{"formula": "Sc3TiGa2Co6", "sg": "Immm", "xc": "r2SCAN meta-GGA", "computed E_gap [eV]": 0.00}
{"formula": "AgCdPO4", "sg": "I-4", "xc": "HSE06 hybrid DFT", "computed E_gap [eV]": 3.05}
{"formula": "trigonal SrSnTeO6", "sg": "No. 149", "xc": "HSE06 hybrid DFT", "computed E_gap [eV]": 4.69}
{"formula": "BaSrCdCl6", "sg": "Imm2", "xc": "HSE06 hybrid DFT", "computed E_gap [eV]": 4.22}